Calculated properties

compound	symmetry	system	method	remark	result
Ag3TlZrS4	P-43m	+1% biaxial strain in the (001) plane, other dimensions held	PBEsol	doubtful	electron effective mass 0.61 m₀
Ta3Co3Cu4	P3m1, #156	-	PET-OMat-S (machine-learned potential)	-	formation energy 0.3 eV/atom